* Ti2W10Al3Cu [Fmm2], +4.5% biaxial strain in the (001) plane, other dimensions held: r²SCAN electronic DOS in a window of about ±0.4 eV centered on the Fermi energy 0.777 states/eV per atom, ΔE vs. the undeformed cell 101.2 meV/atom, avg. in-plane stress (+ = tension) 21.10 GPa
* GePb₈C₃ [P3m1]: vdW-DF3-opt2 electronic DOS in a window of about ±0.4 eV centered on the Fermi energy 0.433 states/eV per atom
* As2NbTe3 [P-3m1]: rev-vdW-DF2 electronic DOS in a window of about ±0.4 eV centered on the Fermi energy 0.515 states/eV per atom
* Fe3Pd2Ni [Imma]: r²SCAN electronic DOS in a window of about ±0.4 eV centered on the Fermi energy 0.630 states/eV per atom, DOS spin polarization near EF -59.24 %, maximum local spin moment 3.212 μ_B
* In₂Se [Pnnm], under an applied pressure of 8 GPa: HSE06 electronic DOS in a window of about ±0.4 eV centered on the Fermi energy 0.228 states/eV per atom
* ZrRuCoGe [P4̄3m]: TM electronic DOS in a window of about ±0.4 eV centered on the Fermi energy 0.283 states/eV per atom, DOS spin polarization near EF 79.54 %, maximum local spin moment 1.067 μ_B
* TaNb₂W₅ [Amm2]: r²SCAN electronic DOS in a window of about ±0.4 eV centered on the Fermi energy 0.520 states/eV per atom, configurational energy (I4/mmm ordering taken as zero) -3.474 meV/atom
* LuCu₆Se₈ [Fm3̄m]: r²SCAN-L electronic DOS in a window of about ±0.4 eV centered on the Fermi energy 0.337 states/eV per atom
* LiZrNiIn [P4/nmm]: HSE06 electronic DOS in a window of about ±0.4 eV centered on the Fermi energy 0.359 states/eV per atom
* PuIn₂ [Cmmm]: optB86b-vdW (remark: not the ground state) electronic DOS in a window of about ±0.4 eV centered on the Fermi energy 2.428 states/eV per atom, maximum local spin moment 5.195 μ_B
* W₄Te₇S [Pm], biaxial ε∥ = -0.75%, (001) plane: optB88-vdW electronic DOS in a window of about ±0.4 eV centered on the Fermi energy 0.261 states/eV per atom
* TaV2Ni6Zn3 [Cmmm]: HSE06 electronic DOS in a window of about ±0.4 eV centered on the Fermi energy 0.405 states/eV per atom, Hill shear modulus 88.79 GPa, E_VRH 229.5 GPa, Hill-averaged Poisson ratio 0.293, polycrystalline P-wave velocity 5.637 km s⁻¹, transverse wave speed cT in a polycrystalline solid 3.053 km s⁻¹
* Hf₃Ru₄Ge₄ [Immm], in the Hf₃Ni₄Ge₄ lattice: vdW-DF3-opt1 electronic DOS in a window of about ±0.4 eV centered on the Fermi energy 0.557 states/eV per atom
* Co2Pt2Ni7 [C2/m]: PBEsol electronic DOS in a window of about ±0.4 eV centered on the Fermi energy 1.357 states/eV per atom, DOS spin polarization near EF -52.23 %, maximum local spin moment 1.741 μ_B
* NbW3Ni4Ge4 [Pm], +1.5% biaxial strain in the (001) plane, other dimensions held: HSE06 electronic DOS in a window of about ±0.4 eV centered on the Fermi energy 0.300 states/eV per atom, ΔE vs. the undeformed cell 9.076 meV/atom, avg. in-plane stress (+ = tension) 6.943 GPa
* Tl₄SiC₄ [P6₃mc]: r²SCAN electronic DOS in a window of about ±0.4 eV centered on the Fermi energy 0.182 states/eV per atom, Hill shear modulus 26.68 GPa, E_VRH 72.05 GPa, elastic stiffness c11 144.1 GPa, elastic stiffness c12 94.42 GPa, elastic stiffness c13 40.43 GPa
* Sc3Ag3VSe8 [R-3m]: HSE06 electronic DOS in a window of about ±0.4 eV centered on the Fermi energy 0.335 states/eV per atom, DOS spin polarization near EF 18.22 %, maximum local spin moment 1.914 μ_B
* NiPtAg4Cu10 [Pm], -3% uniaxial strain along [001]: PBEsol electronic DOS in a window of about ±0.4 eV centered on the Fermi energy 0.399 states/eV per atom, ΔE vs. the undeformed cell 7.155 meV/atom, σ_uniaxial (tensile > 0) -5.918 GPa
* Sn₂WMoSe₈ [P3m1], applied [0001]–[11̄00] shear of +2.25%: rev-vdW-DF2 electronic DOS in a window of about ±0.4 eV centered on the Fermi energy 0.295 states/eV per atom, ΔE vs. the undeformed cell 0.294 meV/atom, shear stress 0.176 GPa
* HfCo4Ge6 [I-42m]: vdW-DF2 electronic DOS in a window of about ±0.4 eV centered on the Fermi energy 0.524 states/eV per atom
* Zr₂Pt₃S₅Se₅ [P3m1]: rev-vdW-DF2 electronic DOS in a window of about ±0.4 eV centered on the Fermi energy 0.224 states/eV per atom
* IrCo5Al6 [Cmmm]: PBEsol+SOC electronic DOS in a window of about ±0.4 eV centered on the Fermi energy 0.451 states/eV per atom
* VNi [P4/mmm]: r²SCAN electronic DOS in a window of about ±0.4 eV centered on the Fermi energy 0.890 states/eV per atom
* Ta₃Pt₂Ni [P2₁/m]: TM electronic DOS in a window of about ±0.4 eV centered on the Fermi energy 0.827 states/eV per atom